Simulation summary

GGA-PBEsol gives manganese replacing aluminum at a Σ5 (310)[001] symmetrical tilt boundary in CsCl-structured RuAl (areal solute density 1.18 atoms/nm²) (remark: not checked against measurements; the functionals disagree on the sign) a segregation energy from the same sort of site in bulk RuAl (negative if bound) (most stable site) of 0.06 eV.